Calculated properties

We ran PET-OMat-S (machine-learned potential) on CoNiAgSb4 in C2/m (under biaxial strain of -1% in the (010) plane) and found that its volume is 20.8 Å³/atom.

We ran r²SCAN on LaYScAlO6 in R3 (-1.5% [11-20] uniaxial strain) and found that its volume is 12.3 Å³/atom.

We ran PET-OMat-S (machine-learned potential) on Cd4SSeTe2 in Pmm2 and found that its volume is 32.0 Å³/atom.

We ran GGA-PBEsol on SrNi3O4 in P4/mmm (remark: doubtful) and found that its volume is 12.8 Å³/atom.

When Nb3Al2Mo4 in P-3m1 is calculated with r²SCAN-L, the volume is 16.4 Å³/atom.

When SrPb2SnTe3S in Pm (+1% [100] uniaxial strain) is calculated with PET-OMAD-S (machine-learned potential), the volume is 32.2 Å³/atom.

When MgTiIrAl in F-43m is calculated with N12, the volume is 14.8 Å³/atom.

We ran SevenNet-0 (machine-learned potential) on MnCo2Pb in Fm-3m (-1.5% [001] uniaxial strain) and found that its volume is 14.2 Å³/atom.

When W2Ni2AgAu in Imma is calculated with MACE-MPA-0 (machine-learned potential), the volume is 15.0 Å³/atom.

We ran GGA-PBEsol on Nb4Ru4CN3 in Pmm2 and found that its volume is 11.8 Å³/atom.

When Cd3SbBr3 in Pm-3m (-3.6% biaxial strain in the (111) plane) is calculated with GGA-PBEsol, the volume is 26.7 Å³/atom.

When Ca3CoO in Pm-3m is calculated with HSE06 (remark: doubtful), the volume is 22.4 Å³/atom.

When Ni2Se in Cmcm (-1% uniaxial strain along [001]) is calculated with r²SCAN+rVV10, the volume is 15.2 Å³/atom.

We ran GGA-PBEsol on AuCuO in Cmcm and found that its volume is 15.0 Å³/atom.

When HfZrMo4O16 in C2 (at 10 GPa) is calculated with GGA-PBEsol, the volume is 11.7 Å³/atom.

We ran PET-MAD-S 1.6 (machine-learned potential) on Ni3InSnS2 in R-3m (-1.5% biaxial strain in the (0001) plane) and found that its volume is 15.8 Å³/atom.